First-principles data

With PET-OMAD-S (machine-learned potential), we obtain for tetragonal Ni$_3$Zn$_2$Al [P4/mmm, No. 123] (+2.4% uniaxial strain along [110], other dimensions held) an energy relative to the unstrained structure of 4.885 meV atom⁻¹ and a σ$_{uniaxial}$ (tensile > 0) of 5.614 GPa. Calculations on monoclinic ordered Zr$_{0.5}$Hf$_{0.5}$O$_2$ [P2$_1$/c, No. 14] (-1.5% uniaxial strain along [001]) with MACE-MPA-0+D3(BJ) (machine-learned potential) yield a softest optical mode frequency at q = 0 (negative if unstable) of 84.13 1/cm.